Computed values

Crystal & Space group & Case & Theory & Remark & Result \\
\hline
4H-Ag & P6$_3$/mmc, #194 & (0001) plane strained biaxially by -1.2% & DFT-PBEsol & - & D(E) averaged from about 0.2 eV below to about 0.2 eV above E$_F$ 0.272 states/eV per atom; Fermi velocity averaged over the Fermi surface 13.59 10⁵ m/s; avg. in-plane stress (+ = tension) -2.615 GPa \\
Mg$_2$ScTa & Pmm2, #25 & - & DFT-PBE & - & D(E) averaged from about 0.2 eV below to about 0.2 eV above E$_F$ 0.972 states/eV per atom \\
W5Mo2 & Fmmm & +1.5% biaxial strain in the (100) plane & DFT-PBE & - & D(E) averaged from about 0.2 eV below to about 0.2 eV above E$_F$ 0.508 states/eV per atom; strain energy 12.82 meV atom⁻¹; avg. in-plane stress (+ = tension) 8.283 GPa \\
Ge$_3$Pt$_4$Si & Pm, #6 & (100) plane strained biaxially by -1% & DFT-PBEsol & - & D(E) averaged from about 0.2 eV below to about 0.2 eV above E$_F$ 0.235 states/eV per atom; strain energy 2.256 meV atom⁻¹; avg. in-plane stress (+ = tension) -2.260 GPa \\
Pb$_2$Se$_2$TeZn & Immm, #71 & - & DFT-r2SCAN & - & D(E) averaged from about 0.2 eV below to about 0.2 eV above E$_F$ 0.057 states/eV per atom \\
MoS$_4$Ta & P-6m2, #187 & - & rev-vdW-DF2 & - & D(E) averaged from about 0.2 eV below to about 0.2 eV above E$_F$ 0.394 states/eV per atom \\
β-Sn & I4$_1$/amd, #141 & +1% biaxial strain parallel to (110), zero out-of-plane strain & r2SCAN+D3(BJ) & - & D(E) averaged from about 0.2 eV below to about 0.2 eV above E$_F$ 0.445 states/eV per atom; Fermi velocity averaged over the Fermi surface 13.31 10⁵ m/s \\
CoGe$_2$Ni$_3$Si$_2$ & Pm, #6 & (001) plane strained biaxially by +1.5% & DFT-PBEsol & - & D(E) averaged from about 0.2 eV below to about 0.2 eV above E$_F$ 0.295 states/eV per atom; strain energy 4.815 meV atom⁻¹; avg. in-plane stress (+ = tension) 4.040 GPa \\
Cu$_2$S$_2$Tl & I4/mmm, #139 & - & TPSS & - & D(E) averaged from about 0.2 eV below to about 0.2 eV above E$_F$ 0.577 states/eV per atom \\
Br$_2$FeNiP$_2$ & Pm, #6 & - & DFT-r2SCAN & doubtful: it relaxed to a cell whose proportions differ from the given one's by over 8% & D(E) averaged from about 0.2 eV below to about 0.2 eV above E$_F$ 0.520 states/eV per atom \\
C11b AlCr$_2$ & - & uniaxial [110] strain of +2%, laterally clamped & DFT-PBEsol & - & D(E) averaged from about 0.2 eV below to about 0.2 eV above E$_F$ 0.852 states/eV per atom; Fermi velocity averaged over the Fermi surface 2.700 10⁵ m/s; strain energy 5.654 meV atom⁻¹; uniaxial stress (+ tensile, − compressive) 7.267 GPa \\
delta-TiH2 & Fm-3m & - & DFT-PBEsol & - & D(E) averaged from about 0.2 eV below to about 0.2 eV above E$_F$ 0.564 states/eV per atom; Fermi velocity averaged over the Fermi surface 1.948 10⁵ m/s \\
MnSb$_2$V & P-3m1, #164 & - & AM05 & - & D(E) averaged from about 0.2 eV below to about 0.2 eV above E$_F$ 0.920 states/eV per atom; Fermi velocity averaged over the Fermi surface 2.106 10⁵ m/s; spin polarisation near the Fermi level 23.68 %; maximum spin magnetic moment on a single atom 2.874 μ_B \\
CuS$_2$Sb & P3m1, #156 & - & DFT (LDA) & - & D(E) averaged from about 0.2 eV below to about 0.2 eV above E$_F$ 0.607 states/eV per atom; Fermi velocity averaged over the Fermi surface 4.032 10⁵ m/s \\
rock-salt HfN & Fm-3m & - & DFT-r2SCAN & - & D(E) averaged from about 0.2 eV below to about 0.2 eV above E$_F$ 0.298 states/eV per atom; Fermi velocity averaged over the Fermi surface 11.10 10⁵ m/s \\
As$_3$Bi$_2$Br$_3$Sc$_2$ & C2/m, #12 & - & PBE+D3(BJ) & - & D(E) averaged from about 0.2 eV below to about 0.2 eV above E$_F$ 0.152 states/eV per atom \\
HoB2 & P6/mmm & +2% biaxial strain in the (0001) plane, other dimensions held & DFT-r2SCAN & doubtful & D(E) averaged from about 0.2 eV below to about 0.2 eV above E$_F$ 0.307 states/eV per atom; spin polarisation near the Fermi level -7.53 % \\
WP2 & C2/m & +3% shear strain between [010] and [001] & DFT-r2SCAN & - & D(E) averaged from about 0.2 eV below to about 0.2 eV above E$_F$ 0.261 states/eV per atom; strain energy 3.377 meV atom⁻¹; shearing stress (τ) 2.427 GPa \\
PdNiAs & P-62m & - & AM05 & - & D(E) averaged from about 0.2 eV below to about 0.2 eV above E$_F$ 0.646 states/eV per atom \\
AlGaNSb & R3m, #160 & - & optB86b-vdW & doubtful & D(E) averaged from about 0.2 eV below to about 0.2 eV above E$_F$ 0.250 states/eV per atom; Fermi velocity averaged over the Fermi surface 8.896 10⁵ m/s \\
D022 NbAl3 & I4/mmm & - & DFT-PBEsol & - & D(E) averaged from about 0.2 eV below to about 0.2 eV above E$_F$ 0.135 states/eV per atom \\
Nb$_2$ReTi & P2/m, #10 & - & DFT-PBE & - & D(E) averaged from about 0.2 eV below to about 0.2 eV above E$_F$ 1.021 states/eV per atom \\
Al$_2$Cu$_3$Ni$_3$ & P-4m2, #115 & (110) plane strained biaxially by -1.5% & DFT-PBEsol & - & D(E) averaged from about 0.2 eV below to about 0.2 eV above E$_F$ 0.346 states/eV per atom; strain energy 5.256 meV atom⁻¹; avg. in-plane stress (+ = tension) -4.876 GPa \\
Bi$_3$Ni$_2$ & P-3m1, #164 & same cell size and shape as Ni$_2$In$_3$ & DFT-PBE & - & D(E) averaged from about 0.2 eV below to about 0.2 eV above E$_F$ 0.450 states/eV per atom \\